Computed values

r2SCAN gives monoclinic GaInO₅Sn (P2/m, no. 10) an electron effective mass m* of 0.26 mₑ.
r²SCAN+rVV10 gives Cs4Ce3NdS8 (R-3m) an electron effective mass m* of 0.69 mₑ.
r2SCAN gives orthorhombic InLiNa₂P₂ (Ibam, no. 72) an electron effective mass m* of 0.62 mₑ.
r²SCAN+rVV10 predicts that monoclinic Br₂CN₂Pb₂ (C2/m, no. 12) has an electron effective mass m* of 0.61 mₑ.
r²SCAN+rVV10 predicts that NbS3 (P21/c) has an electron effective mass m* of 0.62 mₑ.
r²SCAN+rVV10 predicts that tetragonal AtNpO (P4/nmm, no. 129) has an electron effective mass m* of 9.80 mₑ.
r2SCAN gives tetragonal strontium hafnium oxide (P4/mbm, no. 127) an electron effective mass m* of 0.53 mₑ.
r²SCAN+rVV10 predicts that Rb3Y2InS6 (C2/m) has an electron effective mass m* of 0.77 mₑ.
r²SCAN+rVV10 predicts that monoclinic Ca₂Cl₈HgPb (P2/m, no. 10) has an electron effective mass m* of 1.90 mₑ.
r2SCAN predicts that YS2 (Pnma) has an electron effective mass m* of 0.40 mₑ.
r²SCAN+U+rVV10 gives rhombohedral Br₄MgNi (R-3m, no. 166) an electron effective mass m* of 3.20 mₑ.
r²SCAN+rVV10 predicts that triclinic C₃₄H₂₄N₆O₁₀Zn₂ (P-1, no. 2) has an electron effective mass m* of 10.00 mₑ.
r2SCAN predicts that orthorhombic Ga₅P₃Se₃ (Pmm2, no. 25) has an electron effective mass m* of 0.24 mₑ.
r2SCAN predicts that tetragonal gallium orthovanadate (I-4, no. 82) has an electron effective mass m* of 2.30 mₑ.
r²SCAN+U gives monoclinic BaO₁₄P₄Ti₂ (C2/c, no. 15) an electron effective mass m* of 6.30 mₑ.
r2SCAN predicts that tetragonal HoN₂PaSe (I4mm, no. 107) has an electron effective mass m* of 1.60 mₑ.